First-principles data

Lu4(Te4O10)(SO4)4 (P-1); r²SCAN shifted to the HSE06 gap; refractive index at long wavelengths 1.80; electronic permittivity 3.22; refractive index at 589 nm 1.82; birefringence at long wavelengths 0.090; birefringence at 589 nm 0.102; Abbe number 41
Cs2SrBr3Cl (Immm); r²SCAN+rVV10 shifted to the HSE06 gap; refractive index at long wavelengths 1.64; electronic permittivity 2.67; refractive index at 589 nm 1.66; birefringence at long wavelengths 0.018; birefringence at 589 nm 0.019; Abbe number 38
lithium thallium vanadium chloride LiTl2VCl6 (C2/m); r²SCAN+U+rVV10 shifted to the HSE06 gap; refractive index at long wavelengths 1.95; electronic permittivity 3.82; refractive index at 589 nm 2.00; birefringence at long wavelengths 0.034; birefringence at 589 nm 0.041; Abbe number 25
magnesium ferrite (MgFe2O4) (C2/m); r²SCAN+U shifted to the HSE06 gap; refractive index at long wavelengths 2.09; electronic permittivity 4.36; refractive index at 589 nm 2.17; birefringence at long wavelengths 0.250; birefringence at 589 nm 0.300; Abbe number 16; vs measured: MgFe2O4 (magnesioferrite, Fd-3m): refractive index 2.43 (at 671 nm, natural mineral, lithium light)
ZnAl4O7 (C2/c); r²SCAN shifted to the HSE06 gap; refractive index at long wavelengths 1.64; electronic permittivity 2.68; refractive index at 589 nm 1.65; birefringence at long wavelengths 0.024; birefringence at 589 nm 0.025; Abbe number 65
Cs2(N3)I (P4/mbm); r²SCAN shifted to the HSE06 gap + spin-orbit coupling; refractive index at long wavelengths 1.78; electronic permittivity 3.18; refractive index at 589 nm 1.82; birefringence at long wavelengths 0.162; birefringence at 589 nm 0.180; Abbe number 30
Ba3WO5Cl2 (Cmcm); r²SCAN shifted to the HSE06 gap; refractive index at long wavelengths 1.84; electronic permittivity 3.40; refractive index at 589 nm 1.87; birefringence at long wavelengths 0.038; birefringence at 589 nm 0.044; Abbe number 40
C21H23NO5S (P1); r²SCAN+rVV10 shifted to the HSE06 gap; refractive index at long wavelengths 1.71; electronic permittivity 2.93; refractive index at 589 nm 1.75; birefringence at long wavelengths 0.106; birefringence at 589 nm 0.126; Abbe number 25